crystal	case	functional	remark	energy relative to 0.5 perovskite BaTiO3 + 0.5 perovskite NdAlO3 [meV per formula unit]
perovskite-type BaTiO3 in which neodymium replaces 4 of the barium atoms and aluminum replaces 4 of the titanium atoms in 8 formula units	one quasi-random cell, stress-free	DFT (LDA)	not checked against measurements	221.2